First-principles data

In6Te3Se2S in P1 by optB86b-vdW (remark: doubtful: it includes the strain energy of another functional's geometry) => formation energy per atom -0.38 eV atom⁻¹
Y2PtZn in Amm2 by HSE06 => formation energy per atom -0.89 eV atom⁻¹
Ca3Al2Te6 in R3 by r²SCAN => formation energy per atom -1.08 eV atom⁻¹
Pd2HgCu3 in P4/mmm by r²SCAN => formation energy per atom -0.05 eV atom⁻¹
PtCuAgZn in P4mm by PET-MAD-S 1.6 (machine-learned potential) => formation energy per atom -0.19 eV atom⁻¹
W6IrAl in Pm-3 by HSE06 => formation energy per atom -0.03 eV atom⁻¹
CaAs2 in C2/m by rVV10 (remark: doubtful: it includes the strain energy of another functional's geometry) => formation energy per atom -0.62 eV atom⁻¹
FrCsKLaI6 in F-43m by GGA-PBEsol => formation energy per atom -1.67 eV atom⁻¹
La2CdSi in Pmmm by r²SCAN => formation energy per atom -0.51 eV atom⁻¹
SrCdIn2Sn in I4mm by r²SCAN+rVV10 (remark: doubtful: it includes the strain energy of another functional's geometry) => formation energy per atom -0.38 eV atom⁻¹
Cu2CdPbSTe3 in Cm by AM05 (remark: doubtful: it includes the strain energy of another functional's geometry) => formation energy per atom -0.15 eV atom⁻¹
Mo2RuCu in P4mm by TM (remark: doubtful: it includes the strain energy of another functional's geometry) => formation energy per atom 0.22 eV atom⁻¹
Cu2HgSnSeTe3 in Cm by MACE-MPA-0 (machine-learned potential) => formation energy per atom -0.21 eV atom⁻¹
NaRbSe in P4/nmm by HSE06 => formation energy per atom -0.92 eV atom⁻¹
tetragonal YNbO4 by r²SCAN+D3(BJ)-ATM (remark: doubtful: it includes the strain energy of another functional's geometry) => formation energy per atom -3.49 eV atom⁻¹
TlBiSTe in R3m by HSE06 => formation energy per atom -0.37 eV atom⁻¹
LuRu2P2 in I4/mmm by GGA-PBEsol => formation energy per atom -1.06 eV atom⁻¹
VMo2N3 in R32 by PET-MAD-S 1.6 (machine-learned potential) => formation energy per atom -0.78 eV atom⁻¹
Ti2VMoC4 in R3m by HSE06 => formation energy per atom -0.64 eV atom⁻¹
TlLiZn3O4 in Cm by GGA-PBEsol => formation energy per atom -1.33 eV atom⁻¹
ZrSnPtTe6 in Cm by HSE06+D3(BJ) => formation energy per atom -0.52 eV atom⁻¹
Sn2C in Fm-3m by r²SCAN => formation energy per atom 1.50 eV atom⁻¹
TaFe4Pd in F-43m by HSE06 => formation energy per atom -0.06 eV atom⁻¹
Hf2NbTiN2 in Amm2 by GGA-PBEsol => formation energy per atom -1.29 eV atom⁻¹
HfTi3Rh4As4 in P-43m by SOGGA11 => formation energy per atom -1.10 eV atom⁻¹
Pt3In2Cu in P-3m1 by HSE06 => formation energy per atom -0.28 eV atom⁻¹
ZrMoN2 in P312 by r²SCAN => formation energy per atom -1.02 eV atom⁻¹
WSiC2 in P6_3mc by SCAN => formation energy per atom 0.31 eV atom⁻¹
Al3Zn2Sn in P4/mmm by r²SCAN+SOC => formation energy per atom 0.18 eV atom⁻¹
GdTaSbO in P4/nmm by r²SCAN => formation energy per atom -1.79 eV atom⁻¹
WTi2C3 in Cm by r²SCAN => formation energy per atom -0.26 eV atom⁻¹
Hf2Ru3Sn in P-3m1 by r²SCAN => formation energy per atom -0.75 eV atom⁻¹